First-principles data

Crystal	Symmetry	System	Functional	Result
Y3IrRhPtZn3	P3	Co substituting for Rh, 1 in 6	MACE-MPA-0 (machine-learned potential)	ΔE_sub 1.32 eV
Cu2 Ge1 Hg1 S1 Se3	#8	(010) facet, film thickness 4.0 Å	LDA	calculated Eg^dir 1.254 eV
Cl2 Cs2 F4 Se1	#87	(101) facet, film thickness 5.8 Å	PBEsol	ionization energy 6.09 eV
Ga2 S1 Se1 Te1	#8	(010) facet, film thickness 7.8 Å	HSE06	calculated Eg^dir 2.723 eV